Simulation summary

Compound  Space group  System  Method  Remark  Ionisation energy [eV]  experiment
orthorhombic tridymite (SiO2)  No. 20  (110)-oriented surface, 13.2 Å film  PBEsol  -  6.5  SiO2 (amorphous): ionisation energy = 9.4 eV
Al4 S1 Se1 Te2  -  2D sheet  PBEsol  doubtful  5.0  -
argutite (GeO2)  -  (100)-oriented surface, 4.4 Å film  PBE0@PBE  -  10.4  -
rock-salt PbSe(110) slab  No. 225  11.0 Å film  r2SCAN+rVV10  -  4.6  -
Hf2 S3 Se3 Ti1  No. 8  2D sheet, 1 layer  rev-vdW-DF2  -  5.7  -
alpha-HgI2  -  2D sheet, 3 layers  r2SCAN+D4  -  6.3  -
Al2 Se1 Te1  No. 160  2D sheet, 2 layers  r2SCAN+rVV10  -  5.6  -
galena (PbS)  Fm-3m  (110) surface, 8.3 Å film  PBE  -  4.4  PbS (Fm-3m): ionisation energy = 5 eV (photoemission threshold)
Al2 N5 Sc3(100) slab  No. 12  17.6 Å film  PBE  -  3.7  -
Hg2AsI  R3m  (11-20) surface, 6.8 Å film  LDA  -  5.7  -
Ge1 Si1(010) slab  No. 8  6.0 Å film, hydrogen-capped  LDA  -  4.6  -
Al1 N4 Sc3(11-20) slab  No. 166  7.8 Å film  SCAN  -  3.5  -
beta-MgCl2  P-3m1  sheet, 4 layers  HSE06@PBE  -  9.0  -
wurtzite GaP(11-20) slab  -  7.7 Å film  rSCAN  -  5.9  GaP (F-43m): ionisation energy = 6.01 eV
La1 O3 Y1(11-20) slab  No. 156  9.5 Å film  HSE06@PBE  -  5.3  -
As1 Ge1 Hg1 N1(11-20) slab  No. 156  5.8 Å film  PBEsol+D3(BJ)  -  4.8  -
Cd2 Hg1 S2 Te1(11-20) slab  No. 156  4.3 Å film  r2SCAN  -  5.8  -
ScInN2  -  (110) film, about 9 Å thick ({100} on the underlying cubic axes), with Y for the outermost Sc  r2SCAN  -  3.3  -
GeSb2Se2Te2  -  sheet  PBE  doubtful  5.1  -
monoclinic Ag2CO3(001) slab  -  15.0 Å film  PW91  -  6.1  -
beta-Ge3N4  P63/m  (0001) surface, 6.2 Å film  PBEsol  -  6.3  -
Al3 Ga2 In1 Te6  -  2D sheet  LDA  doubtful  5.3  -
cubic SrF2  Fm-3m  (110) surface, 10.2 Å film  HSE06@PBE  -  8.2  SrF2 (Fm-3m): ionisation energy = 10.96 eV (printed as work function, counted from valence band top)
As1 In2 P1(100) slab  No. 31  4.3 Å film  WC  -  5.3  -